First-principles data

Q: What does r²SCAN give for fcc Cu(100) with a single H adatom per supercell (lateral cell area of 102 Å²) (remark: not checked against measurements)?
A: The share of surface-reflected electrons that conserve k∥ is 0.81 and the probability of electron reflection into another band is 0.00.

Q: What does ωB97M-V//ωB97X-D3(BJ) give for the gas-phase dissociation SeHF⁻ → SeH + F⁻ (remark: not checked against measurements)?
A: The dissociation energy D_0 is 1.04 eV.

Task: estimate the LAK on r2SCAN geometries result for the P-4m2 phase of Si3Ge with bismuth substituted for 6.25% of its germanium atoms (7.5×10²⁰ dopants per cm³) (long-range-ordered alloy, regularly spaced neutral dopants, constrained to the pristine r2SCAN cell, no SO coupling) (remark: the same calculation in HSE06 missed its lab check; the sampled k-points may miss some valleys).
Answer: optical mass of the pristine host at the same free-electron density with compensating jellium 0.456 mₑ and bare plasma energy of the jellium-doped host at the same electron density 1.51 eV

Task: estimate the r2SCAN+rVV10//rev-vdW-DF2 result for SiClI* on Si-terminated CoSi2(111) (remark: the same calculation in rev-vdW-DF2 missed its lab check).
Answer: energy of formation from HCl(g), SiH4(g), HI(g) and H2(g) -2.68 eV

Q: What does r2SCAN+rVV10//rev-vdW-DF2 give for decomposition of chemisorbed OH into hydrogen and oxygen adatoms on Rh(111) pre-covered with 11.9 oxygen atoms per nm² (A = 1.01 nm²) (remark: not checked against measurements; the slab's lower magnetic state isn't used)?
A: The reaction energy at infinite separation of the adsorbed species is 0.46 eV.

Q: What does HSE give for a Cu-for-Hf substitution in ordered Hf0.5Zr0.5O2 [Pc] (polar orthorhombic phase, Hf and Zr in alternate (001) planes, charge +1, spin 2, about C1 symmetry, nucleus: O with 1 Cu at 1.94 Å and 2 Zr at 2.04 to 2.16 Å, 1.94 Å from the atom with the most spin) (remark: this charge is never the stable one; a lower, rearranged state exists)?
A: The ¹⁷O A-tensor eigenvalue of smallest magnitude is -3.79 MHz, the intermediate-magnitude principal value of the ¹⁷O hyperfine tensor is -4.33 MHz, the largest-magnitude principal value of the ¹⁷O hyperfine tensor is -35.9 MHz and the core-polarization contribution to the ¹⁷O isotropic hyperfine coupling constant is 9.02 MHz.

Q: What does r²SCAN give for a Si dangling bond (backed by two Si and one Ge, a centre of the Pb family) near the interface of SiO2 on Si0.75Ge0.25(001) pseudomorphic to Si (0.9 Å into the Si0.75Ge0.25 from interface 1, total charge +1, reaction: Si-H + H on an anion → bare Si + H2) (remark: one path at one site in one model; the reactants have a lower arrangement; a lower spin state wasn't relaxed; the same calculation in HSE06 missed its lab check)?
A: The reactant-state energy relative to the separated neutral dangling bond, H2 gas molecule and hole at the top of the Si0.75Ge0.25 valence band is 0.13 eV.

Q: What does r²SCAN give for the recoil ejection of AlF from the surface of fluorinated α-Al2O3(1-102), with 8.2 terminal F and 8.2 bridging F per nm² (kick along the outward normal to the group AlF as a whole with ligands that it shared with its neighbours, which has 5 Al-O and 2 F-Al bonds to the surface and whose Al lies 3.19 Å below the highest atom, 1.22 nm² cell at 0 K)?
A: The pre-recoil average Bader net charge of the oxygen atoms bonded to it is -1.66 e.

Task: estimate the LC-ωPBE-D3(BJ)/SMD//B3LYP-D4 result for the aqueous cleavage of the Zn-O bond of Zn(OH)(H2O)2-OZn(OH)(H2O)2 (a cluster model of an oxide of In, Ga, Zn or Sn, such as IGZO or ITO) by H2O2 (keeping its O-O bond) (extra explicit waters: 3, etchant: 1 M, path: new group binds to the metal first) (remark: this method missed its lab check; the change with temperature is unreliable; the metal has fewer neighbors than in many solids, so may react far more easily than its film; the metal may hold too few waters; ωB97M-V's barriers on metals are below measured ones; forms with a further bridge, which can be much lower, were left out).
Answer: log10 of the per-bond transition state theory rate in s⁻¹ at 80 °C in 1 M etchant 7.3

Task: estimate the r2SCAN-D4/SMD//B3LYP-D4 with no outer waters and a literature proton hydration energy result for the aqueous half-reaction [CrF3(H2O)3] + e⁻ ⇌ [CrF3(H2O)]⁻ + 2 H2O (remark: the same calculation in ωB97M-V/SMD missed its lab check; the method's mean absolute error on like measurements is 0.26 V; a structure keeps a stray imaginary mode).
Answer: standard reduction potential on the SHE scale -1.22 V

Q: What does CCSD(T)//ωB97X-D3(BJ) give for the gas-phase dissociative ionization e⁻ + GeMe(NH2)2 → GeMe(NH2) + NH2⁺ + 2 e⁻ (remark: not checked against measurements)?
A: The thermodynamic energy threshold E_thr at 0 K is 13.00 eV.

Q: What does vdW-DF2 give for CH3/NiAl(110), clean surface (molecularly adsorbed at 1.08 per nm²) (remark: the same calculation in r2SCAN+rVV10 missed its lab check)?
A: The ΔE_ads (negative means binding) is -1.44 eV.

Task: estimate the r2SCAN ΔSCF on HSE06 geometries result for an Al atom (bonded to 4 N at 1.89 to 1.91 Å; 6.0 Å into the Al0.5Ga0.5N from the interface at the N face (000-1) of GaN) in a stack of commensurately strained Al0.5Ga0.5N on (0001) GaN (remark: atoms' shifts narrowly missed their lab check; one small model of the interface; the alloy is an ordered stand-in; the frozen core made Al's shifts 12% off in test molecules).
Answer: Al 2p CLS vs. mean BE inside Al0.5Ga0.5N -0.01 eV

Q: What does HSE06 at r2SCAN's lattice give for a P-for-O substitution in low quartz (silica) (charge -1, C1 symmetry, atom: the defect's P, with 2 Si as neighbours)?
A: The largest wavenumber from the one-atom partial Hessian (rest of the lattice frozen) is 495 1/cm.

Task: estimate the ωB97M-V//ωB97X-D3(BJ) result for gaseous MoO2(NEtMe)⁻ (singlet, anion of: (ethylmethylamido)dioxomolybdenum).
Answer: electronic energy of the triplet state with respect to the singlet state 0.34 eV

Q: What does HSE give for Hf0.5Zr0.5O2 (polar orthorhombic Pca2₁) doped with Sc on 12.5% of the cation sublattice and charge-balanced by vacancies on 3.12% of O sites (cell and ions relaxed to zero stress, single Hf14Zr14Sc4O62 SQS cell, single-domain state, 1 along the long axis, 3 along P measured from the fluorite phase) (remark: not checked against measurements)?
A: The stiffness matrix element C11 is 320 GPa, the stiffness matrix element C22 is 397 GPa, the stiffness matrix element C33 is 408 GPa, the stiffness matrix element C23 is 129 GPa, the stiffness matrix element C13 is 93 GPa and the stiffness matrix element C12 is 124 GPa.

Task: estimate the PBEsol on HSE06 geometries result for substitutional Mo in c-silicon (charge -1, spin 1/2, about D2d symmetry, nucleus: Si with 4 Si at 2.35 to 2.36 Å, 3.87 Å from the atom with the most spin, mean of 8 alike) (remark: the isotropic part lacks core polarization).
Answer: isotropic hyperfine interaction with the ²⁹Si nucleus -3.84 MHz and axial spin-dipolar term b of the ²⁹Si A-tensor (A∥ = a_iso + 2b) -0.85 MHz

Task: estimate the PBEsol ΔSCF on HSE06 geometries result for an N atom (bonded to 1 H at 1.00 Å and 3 Ga at 1.95 to 1.96 Å; bonded to the added H; 6.2 Å into the GaN from the interface at the N face (000-1) of GaN) at interstitial H (charge +1; 5.2 Å into the GaN from the interface at the N face (000-1) of GaN) in a stack of slab of GaN with SiO2-covered polar faces (remark: atoms' shifts narrowly missed their lab check; one small model of the interface).
Answer: N 1s binding energy shift with respect to the same atom without the defect 1.03 eV, initial-state part of the defect-induced N 1s BE shift (same atom, with vs. without the defect) 0.65 eV and N 1s chemical shift due to final-state effects, relative to the same atom in the defect-free system 0.38 eV

Q: What does r2SCAN+rVV10 give for the reaction HfCl4 → HfCl3* + Cl* on clean, unfunctionalized surface of amorphous HfO2 (supercell area of 1.19 nm²) (remark: one patch of a glass that a learned potential made; other bonds change too)?
A: The length of the Hf-O bond created by the reaction, measured in the product is 1.94 angstrom and the length of the Cl-Hf bond created by the reaction, measured in the product is 2.39 angstrom.

Q: What does r²SCAN give for an In atom (bonded to 5 O; to 6 O without the defect; 2.45 Å from the defect) at an O vacancy (charge +2; the missing O was bonded to 4 In; nearest metals In at 2.0 Å, In at 2.3 Å, In at 2.4 Å, In at 2.4 Å and Ga at 3.3 Å) in a-InGaZnO (In:Ga:Zn = 3:1:2) (remark: such values missed their lab check, which had only other elements; a learned potential made the glass; includes a lasting rearrangement of the glass)?
A: The ¹¹⁵In quadrupolar coupling constant C_Q is 178 MHz and the EFG asymmetry parameter η is 0.73.

Task: estimate the TASK result for near-interfacial O_i defect in an a-Al2O3/a-InGaZnO4 stack (3.9 Å into the amorphous InGaZnO4 from interface 1, bonded to 1 Ga + 2 O at charge +2, bonded to 1 Ga + 2 In at charge -2) (remark: one site in one model; its depth differs with its charge; the same calculation in HSE06 missed its lab check).
Answer: U_eff = E(q+1) + E(q−1) − 2E(q) at q = +1 0.69 eV and U_eff = E(q+1) + E(q−1) − 2E(q) at q = 0 0.54 eV

Task: estimate the LAK on r2SCAN geometries result for an O atom (bonded to 2 Ga and 1 Zn; 2.65 Å from the defect) at interstitial H (charge +1; as a hydroxyl; nearest metals Ga at 2.4 Å, Zn at 2.5 Å, Ga at 2.7 Å, Ga at 3.4 Å and Zn at 3.5 Å) in low-density a-InGaZnO4 model with ρ = 5.24 g·cm⁻³ (remark: such values missed their lab check; a learned potential made the glass).
Answer: oxygen-17 quadrupolar coupling C_Q 5.44 MHz

Q: What does r²SCAN give for a Ga atom (bonded to 5 O at 1.84 to 2.13 Å) in a-InGaZnO (In:Ga:Zn = 2:2:1) (undefected host, quenched structure no. 5) (remark: such values missed their lab check; a learned potential made the glass)?
A: The ⁷¹Ga NMR quadrupolar coupling parameter C_Q is 8.1 MHz and the EFG asymmetry parameter η is 0.62.

Q: What does GGA-PBEsol give for silicon-doped wurtzite AlN (6.25% of the cation sites) with 2.08% compensating cation vacancies ((0001) layer biaxially strained by +3%, one quasi-random Al44Si3N48 structure, one polar domain) (remark: the same calculation in r2SCAN+rVV10 missed its lab check)?
A: The clamped-film piezoelectric coefficient d33,f along the film normal is 8.93 pm/V.

Task: estimate the r²SCAN result for an In atom (bonded to 4 O; to 5 O without the defect; 2.16 Å from the defect) at an O vacancy (charge +2; the missing O was bonded to 4 In; nearest metals In at 2.2 Å, In at 2.2 Å, In at 2.7 Å, In at 3.4 Å and In at 3.7 Å) in amorphous In-Ga-Zn oxide (In:Ga:Zn = 4:1:1) (remark: such values missed their lab check, which had only other elements; a learned potential made the glass; includes a lasting rearrangement of the glass).
Answer: ¹¹⁵In quadrupolar coupling constant C_Q 189 MHz and EFG asymmetry parameter η 0.79

Q: What does HSE give for Sc+Mo co-substituted ZrO2 with the tetragonal P42/nmc structure (cation-site fractions: 6.25% Sc, 3.12% Mo) (0 GPa, Zr29Sc2MoO64 quasirandom supercell, single configuration) (remark: the same calculation in r2SCAN+rVV10 missed its lab check)?
A: The mean strain-clamped static permittivity, electronic plus ionic is 44.7, the minimum principal value of the static relative permittivity tensor at fixed strain is 19.9, the intermediate principal value of the clamped static dielectric tensor is 55.5 and the highest principal static relative permittivity at constant strain is 58.7.

Q: What does rev-vdW-DF2 give for the Si(CH3)3(OC(CH3)(CHC(CH3)(O)))/Ni(111) adsorption system?
A: The ZPE change on adsorption is -0.02 eV, the Bader net charge Q_ads is -0.57 e, the ΔΦ_ads at an area of 1.32 nm² per adsorbate is -1.29 eV and the highest-frequency harmonic mode of the adsorbate is 3030 1/cm.

Task: estimate the RPBE//r2SCAN+rVV10 result for the ligand transfer F* + TiCl4 → Cl* + TiFCl3, which hands Cl to a top Ti atom (originally bonded to 4 O and 2 F) on anatase TiO2(101) covered with 10.3 F per nm² (cell area 1.16 nm²) (remark: r2SCAN+rVV10 missed its lab check on barriers; a lower path may exist).
Answer: activation energy from the adsorbed state 1.22 eV, E_TS relative to the separated reactants 1.49 eV, E_TS − E_products(ads) 1.08 eV and overall energy barrier, desorption included (largest energy rise from any state to any later state) 1.49 eV

Q: What does RPBE + transition-state theory with r2SCAN vibrations give for Al2Ti [Cmmm] (0.2 at.% excess Al, with the a axis shorter than b) (remark: the same calculation in r2SCAN missed its lab check on diffusion in compounds; a lower path may exist)?
A: The local Arrhenius slope −k_B ∂ln D/∂(1/T) at 300 °C for net-transport, non-tracer D of Al along c is 2.92 eV, the log10 D_Al (cm²/s) at 100 °C, ∥ c, net transport, not tracer is -40.0, the log10 D_Al (cm²/s) at 300 °C, ∥ c, net transport, not tracer is -26.2 and the log10 D_Al (cm²/s) at 400 °C, ∥ c, net transport, not tracer is -22.4.

Q: What does transition-state theory on ωB97M(2)//PBE0-D3(BJ) give for the gas-phase reaction GaH2(OMe) → GaH3 + HCHO (remark: not checked against measurements; the saddle lies below the separated products)?
A: The log10 of the high-pressure-limit rate constant in s⁻¹ at 200 °C is -3.4, the log10 of the high-pressure-limit rate constant in s⁻¹ at 300 °C is -0.5 and the log10 of the high-pressure-limit rate constant in s⁻¹ at 400 °C is 1.6.

Task: estimate the PBE0-D3(BJ) result for gaseous Ta(OH)5.
Answer: electric dipole moment 1.32 D, HOMO level -8.68 eV, calculated frontier orbital energy gap 7.77 eV, zero-point correction 174.5 kJ mol⁻¹, S° at T = 298 K 407 J/(mol K) and ω of the strongest IR band (harmonic) 632 1/cm

Task: estimate the ωB97X-D3(BJ) result for gaseous Mg(OH)(OEt) (name: ethoxo(hydroxo)magnesium).
Answer: Hirshfeld atomic charge of Mg 0.79 e, OH group charge (Hirshfeld) -0.39 e and Hirshfeld charge on the ethoxy ligand -0.41 e